{"compound": "cubic B₆Ni₂₀Zn₃", "space_group": "Fm-3m", "method": "r2SCAN", "formation energy [eV/atom]": -0.3}
{"compound": "tetragonal Al₃NiPt₄Y₂", "space_group": "P-4m2", "method": "r2SCAN", "formation energy [eV/atom]": -1.1}
{"compound": "monoclinic O₈SrTe₂U", "space_group": "C2/m", "method": "r²SCAN+rVV10", "formation energy [eV/atom]": -2.3}
{"compound": "monoclinic Br₆GdRb₃", "space_group": "C2", "method": "r²SCAN+rVV10", "formation energy [eV/atom]": -2.0}
{"compound": "LaGaPoO6", "space_group": "P-31c", "method": "r2SCAN", "formation energy [eV/atom]": -2.0}
{"compound": "tetragonal CrRh₅Zn₂", "space_group": "I4/mmm", "method": "r2SCAN", "formation energy [eV/atom]": -0.2}
{"compound": "monoclinic Ba₅LaTe₆", "space_group": "C2/m", "method": "r²SCAN+rVV10", "formation energy [eV/atom]": -2.0}
{"compound": "monoclinic O₆Si₂SrV", "space_group": "C2/c", "method": "r²SCAN+U", "formation energy [eV/atom]": -3.1}